Simulation summary

[transition-state theory on optB88-vdW//r2SCAN+rVV10] bare W(110), dimethylbis(methylcyclopentadienyl)hafnium adsorbed on a full inhibitor layer of acetic acid (bound by AcOH → C2H3O2* + ½ H2; 7.4 per nm²), less one molecule per cell,, 1.48 nm² cell, gas at 10 Pa (remark: not checked against measurements; its electronic state is in doubt; with estimated vibrations): common logarithm of the fraction of sites occupied by the intact molecule at equilibrium at 250 °C, disregarding reactions = -9.5
[transition-state theory on HSE06-D3(BJ)//r2SCAN+rVV10] amorphous SiO2 with 4.1 F per nm², reaction RuCp2 → Ru(C5H5)* + C5H5* (opening one of the surface's Si-O bonds; RuCp2 = bis(cyclopentadienyl)ruthenium), 1.45 nm² cell, gas at 10 Pa (remark: r2SCAN+rVV10 missed its lab check on sticking probabilities; one patch of a glass that a learned potential made; the product can fall back, so it assumes a further step that takes 1 s; the slab has a lower form): log10 of the net rate per site in s⁻¹ at 150 °C, ignoring competing reactions = -44.4, log10 of the net rate per site in s⁻¹ at 250 °C, ignoring competing reactions = -38.2, log10 of the net rate per site in s⁻¹ at 350 °C, ignoring competing reactions = -34.0, log10 of the net rate per site in s⁻¹ at 450 °C, ignoring competing reactions = -30.9
[transition-state theory on HSE06-D3(BJ)//r2SCAN+rVV10] β-Si3N4(0001) surface terminated with 6.0 OH nm⁻² and 6.0 NH nm⁻², reaction Mo(PhEt)2 → Mo(PhEt)* + PhEt (Mo(PhEt)2 = bis(ethylbenzene)molybdenum), lateral cell area 1.50 nm², under 10 Pa of gas (remark: r2SCAN+rVV10 missed its lab check on sticking probabilities; a higher saddle may lie on the way; a lower path may exist; an upper limit; the slab has a lower form; with estimated vibrations): Arrhenius activation energy referenced to the adsorbed state at 250 °C = 2.31 eV, log k (base 10, k in s⁻¹) for the surface reaction from the adsorbed state at 250 °C = -9.4, log10 of the reactive uptake coefficient at 250 °C = -19.2
[transition-state theory on r2SCAN+rVV10] bare TiN(100), Mo(CO)6 adsorbed on a full inhibitor layer of acetic acid (bound by AcOH → C2H3O2* + ½ H2; 5.6 per nm²), less one molecule per cell,, 1.78 nm² cell, gas at 10 Pa (remark: not checked against measurements; with estimated vibrations): common logarithm of the fraction of sites occupied by the intact molecule at equilibrium at 250 °C, disregarding reactions = -6.1
[r2SCAN+rVV10] clean Co(0001), reaction C2H3O2* + H2 → AcOH + H* at a full inhibitor layer of acetic acid (bound by AcOH → C2H3O2* + ½ H2; 6.8 per nm²), in-plane cell area 1.47 nm² (remark: this method missed its lab check on layers' densities and losses): TS energy relative to separated reactants = 0.25 eV, greatest barrier out of a local minimum on the reaction path = 0.56 eV, final-state energy with products adsorbed, relative to reactants at infinite separation = -0.21 eV
[optB88-vdW//r2SCAN+rVV10] clean Cu(111), reaction Ru(C6H6)(chd) → C12H13Ru* + H* (by C-H scission; Ru(C6H6)(chd) = (benzene)(1,3-cyclohexadiene)ruthenium) at a full inhibitor layer of aniline (bound by aniline → C6H6N* + ½ H2; 5.4 per nm²), in-plane cell area 1.48 nm² (remark: not checked against measurements; a surface atom is drawn up, over an unknown barrier; from a constrained structure, not a true saddle): TS energy relative to separated reactants = 2.55 eV, activation barrier from the adsorbed state = 3.16 eV, E_TS(inhibited) − E_TS(uninhibited), each at its best site = 2.32 eV
[transition-state theory on HSE06-D3(BJ)//r2SCAN+rVV10] amorphous HfO2 surface with an OH density of 6.7 nm⁻², reaction O-H* + HfCpCl3 → O-HfCl3* + CpH (HfCpCl3 = trichloro(cyclopentadienyl)hafnium) at a full inhibitor layer of acetic acid (bound by AcOH + OH* → C2H3O2* + H2O; 6.7 per nm²), less one molecule per cell,, lateral cell area 1.19 nm², under 10 Pa of gas (remark: not checked against measurements; a lower path may exist; a surface atom is drawn up, over an unknown barrier; an unconfirmed saddle; one patch of a glass that a learned potential made; the top may be a constrained point on the way into the layer; with estimated vibrations): log10 of the net rate per site in s⁻¹ at 150 °C, ignoring competing reactions = -10.4, log10 of the net rate per site in s⁻¹ at 250 °C, ignoring competing reactions = -7.9, log10 of the net rate per site in s⁻¹ at 350 °C, ignoring competing reactions = -6.9
[r2SCAN+rVV10] disordered RuO2 on Ru(0001) with an OH density of 3.8 nm⁻² (ruthenium native-oxide model), reaction O-H* + Ru(acac)3 → O-Ru(acac)2* + Hacac (Ru(acac)3 = tris(acetylacetonato)ruthenium), in-plane cell area 1.57 nm² (remark: this method missed its lab check on barriers; one patch of a glass that a learned potential made): activation barrier from the adsorbed state = 1.29 eV, TS energy relative to separated reactants = -0.57 eV
[transition-state theory on rev-vdW-DF2//r2SCAN+rVV10] Si0.5Ge0.5(100), with OH on each dimer's Si and H on its Ge, on alternate sides of the row, reaction Ge-H* + MoCl5 → Ge-MoCl4* + HCl at a full inhibitor layer of (dimethylamino)trimethylsilane (bound by SiMe3(NMe2) + H* → SiC3H9* + C2H7N; 3.3 per nm²), 1.22 nm² cell, gas at 10 Pa (remark: not checked against measurements; an electron may have moved between the precursor and the surface; from a constrained structure, not a true saddle; one random arrangement of the alloy; with estimated vibrations): log k (base 10, k in s⁻¹) for the surface reaction from the adsorbed state at 400 °C = -17.6
[transition-state theory on rev-vdW-DF2//r2SCAN+rVV10] hydroxylated wurtzite ZnO(0001), with 5.6 bridging OH per nm², reaction C3H9OSi* + H* → C3H10OSi at a full inhibitor layer of (dimethylamino)trimethylsilane (bound by SiMe3(NMe2) + H* → SiC3H9* + C2H7N; 2.8 per nm²), 1.44 nm² cell (remark: r2SCAN+rVV10 missed its lab check on layers' densities and losses; the polar slab has an unscreened field; the saddle may be that of another motion): log10 of the net rate per site in s⁻¹ at 150 °C, ignoring competing reactions = -8.5, log10 of the net rate per site in s⁻¹ at 250 °C, ignoring competing reactions = -3.4, log10 of the net rate per site in s⁻¹ at 350 °C, ignoring competing reactions = 0.0, log10 of the net rate per site in s⁻¹ at 450 °C, ignoring competing reactions = 2.4
[transition-state theory on r2SCAN+rVV10] clean Ru(0001), reaction Ru(tmm)(CO)3 → Ru(tmm)(CO)2* + CO* (Ru(tmm)(CO)3 = tricarbonyl(trimethylenemethane)ruthenium) at a full inhibitor layer of acetone (bound by acetone → C3H5O* + ½ H2; 4.4 per nm²), less one molecule per cell,, lateral cell area 1.57 nm², under 10 Pa of gas (remark: not checked against measurements; a lower path may exist; from a constrained structure, not a true saddle; the inhibitors move aside, over an unknown barrier; the rate leaves out the wait in a deeper state, so may be far too fast; the top may be a constrained point on the way into the layer; with estimated vibrations): lg(A/s⁻¹) for the forward reaction of the adsorbed reactant, T = 250 °C = 12.8, log k (base 10, k in s⁻¹) for the surface reaction from the adsorbed state at 250 °C = 7.4
[transition-state theory on optB88-vdW//r2SCAN+rVV10] clean c-TaN(100), distorted, reaction C2H3O2* → CH3* + CO2 at a full inhibitor layer of acetic acid (bound by AcOH → C2H3O2* + ½ H2; 5.2 per nm²), in-plane cell area 1.54 nm² (remark: r2SCAN+rVV10 missed its lab check on layers' densities and losses; a higher saddle may lie on the way; a structure isn't fully relaxed; faster ways of decomposing weren't searched; the ideal slab's distortion is peculiar to this cell; with estimated vibrations): log10 of the net rate per site in s⁻¹ at 150 °C, ignoring competing reactions = -18.0, log10 of the net rate per site in s⁻¹ at 250 °C, ignoring competing reactions = -12.0, log10 of the net rate per site in s⁻¹ at 350 °C, ignoring competing reactions = -7.9, log10 of the net rate per site in s⁻¹ at 450 °C, ignoring competing reactions = -4.9
[transition-state theory on rev-vdW-DF2//r2SCAN+rVV10] amorphous Al2O3 surface with an OH density of 7.2 nm⁻², reaction O-H* + AsH3 → O-AsH2* + H2 (with that O pulled off the surface in the product's settled form, so that the unit has no bond to the surface), lateral cell area 1.11 nm², under 10 Pa of gas (remark: this method missed its lab check on sticking probabilities; a lower path may exist; a product has no bond to the surface, and might desorb; includes a surface proton's move; one patch of a glass that a learned potential made; the slab has a lower form): log k_b (base 10, backward reaction, s⁻¹) at 250 °C = -0.2
[r2SCAN+rVV10] amorphous MoO3 with 4.1 OH per nm² (a model of molybdenum's native oxide), reaction MoCl5 → MoCl4* + Cl* at a full inhibitor layer of (dimethylamino)trimethylsilane (bound by SiMe3(NMe2) + H* → SiC3H9* + C2H7N; 2.7 per nm²), less one molecule per cell,, 1.46 nm² cell (remark: not checked against measurements; a surface atom is drawn up, over an unknown barrier; one patch of a glass that a learned potential made): final-state energy with products adsorbed, relative to reactants at infinite separation = -0.77 eV
[r2SCAN+rVV10] W native oxide, modeled as a-WO3 with 4.1 OH/nm², reaction O-H* + MoO2Cl2 → O-MoO2Cl* + HCl at a full inhibitor layer of trimethoxy(propyl)silane (bound by Si(nPr)(OMe)3 + H* → SiC5H13O2* + CH4O; 2.0 per nm²), less one molecule per cell,, in-plane cell area 1.46 nm² (remark: not checked against measurements; one patch of a glass that a learned potential made): final-state energy with products adsorbed, relative to reactants at infinite separation = -0.52 eV
[r2SCAN+rVV10] clean Rh(111), reaction [C6H5N]H* + Ru(EtCp)2 → [C6H5N]Ru(EtCp)* + EtCpH (Ru(EtCp)2 = bis(ethylcyclopentadienyl)ruthenium) at a full inhibitor layer of aniline (bound by aniline → C6H6N* + ½ H2; 3.0 per nm²), less one molecule per cell,, in-plane cell area 0.99 nm² (remark: not checked against measurements; an unconfirmed saddle; r2SCAN+rVV10's magnetism here may be an artefact): TS energy relative to separated reactants = 1.48 eV, activation barrier from the adsorbed state = 2.65 eV
[transition-state theory on rev-vdW-DF2//r2SCAN+rVV10] clean (010) surface of orthorhombic NiSi (Pnma, b < a and b < c), (cyclopentadienyl)tris(dimethylamido)hafnium adsorbed, lateral cell area 1.13 nm², under 10 Pa of gas (remark: not checked against measurements; the slab has a lower form): common logarithm of the fraction of sites occupied by the intact molecule at equilibrium at 250 °C, disregarding reactions = -1.4
[transition-state theory on rev-vdW-DF2//r2SCAN+rVV10] native cobalt oxide, modelled as wurtzite CoO(0001) with 5.7 bridging OH/nm², reaction O-H* + Hf(NMe2)4 → O-Hf(NMe2)3* + HNMe2 (Hf(NMe2)4 = tetrakis(dimethylamido)hafnium) at a full inhibitor layer of ethanol (bound by EtOH + OH* → C2H5O* + H2O; 5.7 per nm²), less one molecule per cell,, lateral cell area 1.40 nm², under 10 Pa of gas (remark: not checked against measurements; this method nearly closes the oxide's gap; with estimated vibrations): log k (base 10, k in s⁻¹) for the surface reaction from the adsorbed state at 250 °C = -6.7
[r2SCAN+rVV10] a-Ta2O5:OH (4.7 per nm²) with O-Mo(C6H6)(C6H6·H)* from the O-H* + Mo(C6H6)2 step, reaction Mo(C6H6)(C6H6·H)* + H2 → Mo(C6H6·H)(H2)* + C6H6 (with the co-reactant's H-H bond parted), in-plane cell area 1.27 nm² (remark: not checked against measurements; one patch of a glass that a learned potential made; the slab has a lower form): ΔE_rxn (separated reactants → separated products) = 1.09 eV
[rev-vdW-DF2//r2SCAN+rVV10] clean Mo(110), reaction [C5H14NSi]* + Ta(NtBu)(NMe2)3 → NMe2* + [C5H14NSi]Ta(NtBu)(NMe2)2* (Ta(NtBu)(NMe2)3 = (tert-butylimido)tris(dimethylamido)tantalum) at a full inhibitor layer of (dimethylamino)trimethylsilane (bound by SiMe3(NMe2) → SiC5H14N* + ½ H2; 2.0 per nm²), in-plane cell area 1.54 nm² (remark: not checked against measurements; an unconfirmed saddle): TS energy relative to separated reactants = 1.71 eV, activation barrier from the adsorbed state = 2.23 eV
[r2SCAN+rVV10] N-MoOF3* on AlN(0001) (surface Al terminated by 75% NH2 and 25% NH3), formed by reaction of MoOF4 with N-H* and elimination of HF, reaction MoOF3* + H2 → MoHOF2* + HF, in-plane cell area 1.00 nm² (remark: not checked against measurements; the polar slab has an unscreened field; the precursor's own reaction is doubtful; the reference surface relaxed to a lower form): activation barrier from the adsorbed state = 1.38 eV, TS energy relative to separated reactants = 1.29 eV, final-state energy with products adsorbed, relative to reactants at infinite separation = 1.05 eV, ΔE_rxn (separated reactants → separated products) = 1.59 eV, energy of desorption of the volatile product = 0.54 eV
[rev-vdW-DF2//r2SCAN+rVV10] hydroxylated rutile SnO2(110) with terminal and bridging OH at 4.7 and 4.7 per nm² respectively, reaction Ru(tmm)(CO)3 → Ru(tmm)(CO)2* + CO (Ru(tmm)(CO)3 = tricarbonyl(trimethylenemethane)ruthenium) at a full inhibitor layer of (dimethylamino)trimethylsilane (bound by SiMe3(NMe2) + H* → SiC3H9* + C2H7N; 2.3 per nm²), in-plane cell area 1.29 nm² (remark: not checked against measurements; from a constrained structure, not a true saddle; sensitive to the slab's thickness): TS energy relative to separated reactants = 4.13 eV, activation barrier from the adsorbed state = 4.46 eV, E_TS(inhibited) − E_TS(uninhibited), each at its best site = 2.95 eV
[transition-state theory on HSE06-D3(BJ)//r2SCAN+rVV10 (no better than guessing on published processes)] NH2/NH-terminated a-Si3N4 (4.3 and 4.3 nm⁻², respectively) versus OH-terminated a-SiO2 (4.1 nm⁻²), initial uptake of bis(2,4-dimethylpentadienyl)ruthenium with no inhibitor, precursor pressure of 10 Pa (remark: r2SCAN+rVV10 missed its lab check on sticking probabilities; first steps on ideal surfaces, not a film's selectivity; one patch of a glass that a learned potential made; the slab has a lower form; this approach missed its lab check on selectivity; uptake on Si3N4 may be too high; uptake on SiO2 is rough): log10(R_Si3N4/R_SiO2) for uptake at 250 °C = -0.3